Simulation summary

Calculations on an O atom (bonded to H and C, and to Hf of the surface; donating an H bond to O) of intact adsorbed BuOH on amorphous HfO2 surface at a coverage of 6.7 OH per nm² (adsorbate coverage of 0.84 per nm²) with r2SCAN on r2SCAN+rVV10 geometries (remark: one small patch, and a learned potential made the glass) yield a ground-state Bader charge of O of -1.27 e, a QTAIM charge of O in the presence of the core hole, including the hole's charge of -0.77 e and a Bader electrons gained by the adsorbate upon core-hole creation (overestimates the charge transfer) of 0.19.